Simulation summary

[PBEsol] NbNi2Al3 in P4/mmm, neutral Al vacancy (8-fold site), 24-atom cell: near-Fermi-level density of states (DOS, window half-width ≈ 0.4 eV) = 0.519 states/eV per atom
[rVV10] SnMn2S6 in C2/m, free-standing 2D crystal, 2-layer slab: electron affinity χ = 6.01 eV
[LDA] silicon ditelluride in C2/c, substitutional B impurity at the Si site, substituted fraction x = 1/12: substitution energy E_sub = 1.42 eV
[vdW-DF2] Ta2NbGe2 in P4/mbm, (100) surface, 10.2 Å film: work function = 4.73 eV
[OFR2] Al4NiPtIr2 in P4mm, substitutional Ru impurity at the Ir site (8-fold site), substituted fraction x = 1/8: near-Fermi-level density of states (DOS, window half-width ≈ 0.4 eV) = 0.306 states/eV per atom
[r2SCAN+D4] Rb2TeO2F4 in I4/m, (101)-oriented surface, 15.3 Å thick film: ionization potential (IP) = 6.63 eV
[r2SCAN] Ca2Rb3CsH8 in Amm2: E_form = -0.43 eV atom⁻¹
[r2SCAN] GaNi6Ta in P-6m2, neutral missing Ni atom (site 1 of 2), calculated in a cell of 24 atoms: mean outward relaxation of the nearest neighbours around the defect = -0.024 Å, max. displacement of host atoms = 0.092 Å
[PBEsol] Au2Pd7Ta3 in I4/mmm, neutral missing Ta atom (next to 12 Pd), calculated in a cell of 24 atoms: near-Fermi-level density of states (DOS, window half-width ≈ 0.4 eV) = 0.540 states/eV per atom
[PBEsol] AlIn4ScN6 in C2, neutral missing N atom (next to 1 Al and 3 In), 36-atom supercell, elemental reference states: energy of formation = 2.06 eV
[MACE-MPA-0 (machine-learned potential)] Ni4Ti in I4/m, (110)-oriented surface, 4.0 Å thick film: γ_surf = 2.27 J m⁻²
[r2SCAN] Cu2SiSSe2 in Cmc21, (100)-oriented surface, 11.4 Å thick film: ionization potential (IP) = 5.11 eV
[HSE06] Pd4Zr3As4 in I-42m: E_form = -0.93 eV atom⁻¹
[HSE06] ScCoAl5 in P4/mmm, neutral Al vacancy (12-fold site), 28-atom cell, from the pure elements (remark: doubtful: it includes the strain energy of another functional's geometry): energy of formation = 2.07 eV
[PBEsol] VMn2Co in Fm-3m (remark: doubtful): elastic modulus C12 = 143.4 GPa, elastic modulus C44 = 115.2 GPa, max. atomic spin moment ms = 1.996 μB, Poisson's ratio (Hill) = 0.285, vL (polycrystal) = 6.343 km s⁻¹, transverse wave speed cT in a polycrystalline solid = 3.480 km s⁻¹
[r2SCAN] NiCo2Rh in P4mm, (110)-oriented surface, 5.4 Å thick film: near-Fermi-level density of states (DOS, window half-width ≈ 0.2 eV) = 0.970 states/eV per atom, spin polarization near the Fermi level = -65.38 %, max. atomic spin moment ms = 2.155 μB
[AM05] NiCoTe4 in C2/m, (010)-oriented surface, 5.7 Å thick film: work function = 4.64 eV
[r2SCAN+rVV10] NiRuSi in Pnma, (100)-oriented surface, 8.2 Å thick film: γ_surf = 3.02 J m⁻²
[PBEsol] Pd4Sc3Mg2, (0001) surface slab, around 9 Å in thickness, indices relative to the ordered structure's axes, outermost Sc exchanged for Zr: work function = 2.81 eV
[HSE06] SrBa2Ge6 in Immm, (100)-oriented surface, 4.7 Å thick film: calculated minimum direct band gap = 0.954 eV
[PBEsol] europium orthoniobate in C2/c, substitutional Hf impurity at the Eu site, substituted fraction x = 1/4 (remark: doubtful): substitution energy E_sub = -2.22 eV
[HSE06] InPt2MgBa in I-4m2: elastic modulus C33 = 121.2 GPa, elastic modulus C44 = 25.50 GPa, Poisson's ratio (Hill) = 0.359
[r2SCAN+D3(BJ)-ATM] BiSc2SbTe6 in Cm, neutral missing Sc atom (site 1 of 2), 30-atom supercell, elemental reference states: energy of formation = 5.51 eV
[PBEsol] GaCo3Mg2 in P63/mmc, (10-10)-oriented surface, 8.4 Å thick film: γ_surf = 1.83 J m⁻²
[r2SCAN] MgCdS2 in Pna21, (010) surface, 8.1 Å film: electron affinity χ = 3.55 eV
[r2SCAN-L] SrAu2In in P63/mmc, (10-10) surface, 12.4 Å film: work function = 3.12 eV
[r2SCAN] RhZnSb in F-43m, (110) surface, 8.6 Å film: γ_surf = 1.00 J m⁻²
[PET-OMat-S (machine-learned potential)] CrBa3N3 in P63/m, substitutional C impurity at the N site, substituted fraction x = 1/12: substitution energy E_sub = 2.44 eV
[HLE16] CrOF3 in P41: max. atomic spin moment ms = 1.773 μB
[r2SCAN] BiSn2Ag in Cmcm: mean atomic volume = 26.0 Å³/atom
[MACE-MPA-0 (machine-learned potential)] Sr4Au2O in I4/mmm: elastic modulus C44 = 15.74 GPa, ω_max(Γ) of the simulation cell = 246.7 cm^-1, Poisson's ratio (Hill) = 0.292, vL (polycrystal) = 3.060 km s⁻¹, transverse wave speed cT in a polycrystalline solid = 1.657 km s⁻¹, Debye temperature from elastic wave velocities = 178.1 K
[HSE06+D3] CaFAt in P4/nmm, free-standing 2D crystal, 1L: calculated E_gap = 4.18 eV